Computed values

MACE-MPA-0 (machine-learned potential) gives Co3Mg2O5 (Imm2) a wavenumber of the lowest-lying optical phonon at the Brillouin zone centre (negative if imaginary) of 92.61 cm⁻¹.
SevenNet-0 (machine-learned potential) predicts that SnC3O8 (C2) has a wavenumber of the lowest-lying optical phonon at the Brillouin zone centre (negative if imaginary) of 117.1 cm⁻¹.